First-principles data

[r²SCAN] Mn2Pt5Sn (space group Pbam): nearest-neighbour Mn–Pt distance = 2.70 Å, nearest-neighbour Pt–Sn distance = 2.71 Å